DFT results

Calculations on tetragonal Tl₂HgSnTe₄(110) (I4̄2m) with the study of adsorption in HSE06+D4 (starting from r2SCAN+rVV10's structures) yield an E_ads of CO (HSE06+D4) of -0.24 eV.
Calculations on hexagonal KSnSb(101̄0) (P6₃mc) with the study of adsorption in HSE06+D4 (starting from r2SCAN+rVV10's structures) yield an E_ads of CO (HSE06+D4) of -0.24 eV.
Calculations on chalcopyrite MgGeP₂(110) with the study of adsorption in HSE06+D4 (starting from r2SCAN's structures) yield an E_ads of CO (HSE06+D4) of -0.60 eV.
Calculations on rhombohedral MgTiN₂(101̄4) (R3̄m) with the study of adsorption in HSE06+D4 (starting from r2SCAN+rVV10's structures) yield an E_ads of CO (HSE06+D4) of -0.47 eV.
With the study of adsorption in HSE06+D4 (starting from r2SCAN+rVV10's structures), we obtain for monoclinic InAsTe₃(001) (P2₁/m) an E_ads of CO (HSE06+D4) of -0.12 eV.
Calculations on scheelite-type HfGeO₄(001) with the study of adsorption in HSE06+D4 (starting from r2SCAN's structures) yield an E_ads of CO (HSE06+D4) of -0.39 eV.
Calculations on the (112) surface of LaRhPdGe2 (P4/nmm) with the study of adsorption in HSE06+D4 (starting from r2SCAN's structures) yield an E_ads of CO (HSE06+D4) of -1.90 eV.
With the study of adsorption in HSE06+D4 (starting from r2SCAN+rVV10's structures), we obtain for hexagonal CdTe(112̄0) an E_ads of CO (HSE06+D4) of -0.27 eV.
With the study of adsorption in HSE06+D4 (starting from r2SCAN's structures), we obtain for rhombohedral ZnInGaO₄(112̄0) (R3m) an E_ads of CO (HSE06+D4) of -1.22 eV.
Calculations on orthorhombic PbUO₄(100) (Pbcm) with the study of adsorption in HSE06+D4 (starting from r2SCAN's structures) yield an E_ads of CO (HSE06+D4) of -0.29 eV.
Calculations on orthorhombic AgHg₂BS₄(010) (Pmn2₁) with the study of adsorption in HSE06+D4 (starting from r2SCAN's structures) yield an E_ads of CO (HSE06+D4) of -0.23 eV.
With the study of adsorption in HSE06+D4 (starting from r2SCAN's structures), we obtain for monoclinic CaFeF₅(001) (P2₁/c) (slab: large) an E_ads of CO (HSE06+D4) of -0.44 eV.
Calculations on the (110) surface of MgAl2SiN4 (Pmn21) (slab: large) with the study of adsorption in HSE06+D4 (starting from r2SCAN+rVV10's structures) yield an E_ads of CO (HSE06+D4) of -1.56 eV.
With the study of adsorption in HSE06+D4 (starting from r2SCAN's structures), we obtain for the (001) surface of LaZn2PN4 (I-42m) (slab: large) an E_ads of CO (HSE06+D4) of -1.53 eV.
Calculations on tetragonal Cu₂BeSnTe₄(110) (I4̄) with the study of adsorption in HSE06+D4 (starting from r2SCAN's structures) yield an E_ads of CO (HSE06+D4) of -0.75 eV.
With the study of adsorption in HSE06+D4 (starting from r2SCAN+rVV10's structures), we obtain for the (0001) surface of AlGeSe3 (P-31m) an E_ads of CO (HSE06+D4) of -0.14 eV.
With the study of adsorption in HSE06+D4 (starting from r2SCAN's structures), we obtain for monoclinic AgMg₂InS₄(010) (Cm) an E_ads of CO (HSE06+D4) of -0.62 eV.
Calculations on hexagonal CsNdS₂(0001) (P6₃/mmc) with the study of adsorption in HSE06+D4 (starting from r2SCAN+rVV10's structures) yield an E_ads of CO (HSE06+D4) of -0.39 eV.
Calculations on triclinic LiTeBr₄(101) (P1̄) (slab: large) with the study of adsorption in HSE06+D4 (starting from r2SCAN+rVV10's structures) yield an E_ads of CO (HSE06+D4) of -0.40 eV.
With the study of adsorption in HSE06+D4 (starting from r2SCAN's structures), we obtain for tetragonal Zr₂MoPd(001) (P4/mmm) an E_ads of CO (HSE06+D4) of -3.43 eV.
Calculations on the (102) surface of CdZnTe2 (I-42d) with the study of adsorption in HSE06+D4 (starting from r2SCAN+rVV10's structures) yield an E_ads of CO (HSE06+D4) of -0.34 eV.
Calculations on cubic TiW₇(110) (Im3̄m) with the study of adsorption in HSE06+D4 (starting from r2SCAN's structures) yield an E_ads of CO (HSE06+D4) of -2.942 eV.
Calculations on tetragonal K₂GeBr₄Cl₂(101) (I4/mmm) with the study of adsorption in HSE06+D4 (starting from r2SCAN+rVV10's structures) yield an E_ads of CO (HSE06+D4) of -0.23 eV.
Calculations on monoclinic Gd₄Al₄O₁₁(010) (Pm) with the study of adsorption in HSE06+D4 (starting from r2SCAN's structures) yield an E_ads of CO (HSE06+D4) of -1.95 eV.